compound  space group  theory  remark  mixing energy relative to HfZrO₄ and TiZrO₄ in the P21/c structure [meV atom⁻¹]
ordered Hf₀.₂₅Ti₀.₂₅Zr₀.₅O₂  #2  HSE06 hybrid DFT  doubtful: it includes the strain energy of another functional's geometry  8.351